Relaxed structures from a DFT study of gaseous Co(C2Me2)(CO)2(NO); name: (2-butyne)dicarbonyl(nitrosyl)cobalt

They can include metastable forms and fragments. An ion may have rearranged or come apart. Learned potentials proposed many of the starting structures.

The neutral form of Co(C2Me2)(CO)2(NO) (6 C, 1 Co, 6 H, 1 N and 3 O atoms, singlet), relaxed in ωB97X-D3(BJ):
17
pbc="F F F"
Co -0.907 -0.003 0.728
C 0.395 -1.81 -1.551
C 0.573 -0.578 -0.762
C 0.997 0.46 -0.251
C 1.81 1.629 0.132
H -0.468 -1.721 -2.228
H 0.219 -2.672 -0.891
H 1.295 -2.005 -2.156
H 1.298 2.567 -0.13
H 1.995 1.636 1.217
H 2.779 1.603 -0.39
C -2.309 -0.46 -0.354
O -3.209 -0.753 -0.99
C -1.238 1.763 1.057
O -1.473 2.853 1.294
N -0.789 -0.965 2.139
O -0.967 -1.546 3.137

The cation of Co(C2Me2)(CO)2(NO) (6 C, 1 Co, 6 H, 1 N and 3 O atoms, charge +1, doublet), relaxed in ωB97X-D3(BJ):
17
pbc="F F F"
Co -0.858 -0.332 0.508
C 1.235 -1.799 -1.187
C 0.946 -0.473 -0.6
C 0.936 0.705 -0.236
C 1.233 2.127 0.018
H 0.408 -2.147 -1.822
H 1.417 -2.547 -0.402
H 2.139 -1.718 -1.809
H 0.428 2.778 -0.352
H 1.384 2.317 1.091
H 2.161 2.39 -0.512
C -2.39 -0.242 -0.776
O -3.202 -0.145 -1.545
C -1.323 1.214 1.591
O -1.596 2.09 2.241
N -1.278 -1.807 1.451
O -1.641 -2.412 2.34

The anion of Co(C2Me2)(CO)2(NO) (6 C, 1 Co, 6 H, 1 N and 3 O atoms, charge -1, doublet), relaxed in ωB97X-D3(BJ):
17
pbc="F F F"
Co -0.105 1.006 -0.38
C 1.917 -1.488 -0.225
C 0.634 -0.747 -0.107
C -0.602 -0.747 0.234
C -1.765 -1.492 0.785
H 2.673 -1.042 0.443
H 2.319 -1.421 -1.249
H 1.813 -2.557 0.038
H -2.08 -1.045 1.742
H -2.631 -1.429 0.105
H -1.538 -2.559 0.96
C 1.123 1.773 -1.418
O 1.926 2.212 -2.12
C -1.69 1.783 -0.619
O -2.738 2.232 -0.791
N 0.367 2.148 1.279
O 0.378 3.374 1.323

The neutral form of Co(C2Me2)(CO)2 (6 C, 1 Co, 6 H and 2 O atoms, doublet), relaxed in ωB97X-D3(BJ):
15
pbc="F F F"
Co -0.037 0.771 -1.103
C 0.659 0.828 2.015
C 0.277 0.227 0.71
C -0.036 -0.794 0.007
C -0.288 -2.254 -0.108
H -0.015 1.657 2.279
H 0.631 0.083 2.826
H 1.678 1.245 1.963
H 0.455 -2.722 -0.773
H -0.235 -2.752 0.873
H -1.279 -2.449 -0.545
C 0.034 2.584 -1
O 0.038 3.716 -0.856
C -0.705 0.15 -2.674
O -1.176 -0.292 -3.615

The cation of Co(C2Me2)(CO)2 (6 C, 1 Co, 6 H and 2 O atoms, charge +1, triplet), relaxed in ωB97X-D3(BJ):
15
pbc="F F F"
Co -1.072 0.269 -0.141
C 0.673 -1.242 1.93
C 0.774 -0.51 0.652
C 1.055 0.058 -0.402
C 1.619 0.671 -1.621
H 0.246 -0.611 2.723
H 1.686 -1.541 2.239
H 0.064 -2.152 1.822
H 1.416 1.751 -1.66
H 1.22 0.195 -2.529
H 2.71 0.528 -1.609
C -2.482 -0.735 -1.068
O -3.271 -1.329 -1.605
C -2.05 1.863 0.458
O -2.588 2.784 0.81

The anion of Co(C2Me2)(CO)2 (6 C, 1 Co, 6 H and 2 O atoms, charge -1, singlet), relaxed in ωB97X-D3(BJ):
15
pbc="F F F"
Co -0.2 0.815 -1.094
C 0.638 0.702 2.033
C 0.215 0.298 0.659
C -0.104 -0.744 -0.057
C -0.262 -2.226 0.019
H -0.08 1.418 2.47
H 0.724 -0.159 2.726
H 1.614 1.216 2.008
H 0.399 -2.729 -0.708
H -0.032 -2.631 1.024
H -1.292 -2.525 -0.239
C -0.02 2.531 -1.183
O 0.106 3.69 -1.226
C -0.688 0.34 -2.683
O -1.018 0.002 -3.749
